r²SCAN+U+rVV10 gives MnPaBr6 [R-3] an avg. Bader charge (Mn) of 1.38 e, an avg. Bader charge (Pa) of 2.33 e and an avg. Bader charge (Br) of -0.62 e.